First-principles data

Crystal	Case	Theory	Remark	Result
P42/nmc ZrO2 in which cerium atoms grouped on neighbouring sites replace 12.5% of the host cations	unstrained Zr28Ce4O64 supercell	PBEsol	not checked against measurements	calculated band gap (counting any defect levels) 2.35 eV
m-HfO2	point defect Ir_Hf, spin magnetic moments of 0 and 1 μB in charge states -5 and -6, respectively, metastable in charge state -5	r²SCAN	the same atoms are lower as another defect; an unsure charge correction; one charge would lose its carrier to a band; such values missed their lab check	relaxation energy (charge -5, from the geometry of charge -6) 1.36 eV; Huang Rhys factor (charge -5, from the geometry of charge -6) 46; effective phonon energy (charge -5, along the -5/-6 configuration coordinate) 25 meV; effective phonon energy (charge -6, along the -5/-6 configuration coordinate) 21 meV
H2O2 on clean Ta-terminated θ-TaN(0001)	coverage 1.12 per nm², reacted: split into 2 × OH (on Ta), 1 O-O bond opened	RPBE	the surface is metastable, as it has a lower form	shortest bond from adsorbate O to surface Ta 2.21 Å
Si(100)-(2×1), with one NH2 and one H on each dimer, and every NH2 on the same side of the row	inhibitor layer of aniline (bound by aniline → C6H6N* + H*, opening a bond of the surface), 1.18 nm² cell	rev-vdW-DF2//r2SCAN+rVV10	r2SCAN+rVV10 missed its lab check on layers' densities and losses; this layer may not form	reaction energy per added molecule (from 0 to 0.8 per nm²) -0.64 eV; reaction energy per added molecule (from 0.8 to 1.7 per nm²) -0.79 eV; reaction energy per added molecule (from 1.7 to 2.5 per nm²) -0.49 eV; reaction energy per added molecule (from 2.5 to 3.4 per nm²) 0.17 eV